Computed values

We ran MACE-MPA-0 (machine-learned potential) on Ta₂VSi₂Ge (Cmmm) and found that its volume is 15 Å³ per atom.
We ran rVV10 on Hf₃S₂Se₂Te₂ (P3m1) (-1.5% isotropic strain within the (0001) plane) and found that its volume is 26 Å³ per atom.